V_{Te}–H_{i} in zinc-blende CdTe (F-43m) (charge -1, C2v symmetry, local vibrational mode: the highest of 3, an asymmetric Cd-H-Cd stretch) was studied in RPBE at r²SCAN's lattice (remark: the cell may be too small; rough, as the stretch pulls hard on its neighbours), where its harmonic vibrational frequency (64-site supercell, single k-point) equals 1252 cm⁻¹.
an Ta-terminated TaN(111) / Hf0.5Zr0.5O2 (001) (monoclinic, space group P21/c) / Ta-terminated TaN(111) capacitor with shorted electrodes (8 cation planes thick, ordered alloy, clamped to the polar phase's lattice, twofold axis a along the polar phase's long axis, rock-salt TaN strained to fit the film, abrupt single-domain model, at the narrower of its two interfaces) was studied in r²SCAN+rVV10 (remark: not checked against measurements; the film reconstructed here), where its 2D density of Zr(film)···Ta(electrode) close contacts equals 13.9 per nm², its minimum d(Zr–Ta) across the interface (film Zr, electrode Ta) equals 2.90 Å and its average Zr(film)–Ta(electrode) bond length equals 3.40 Å.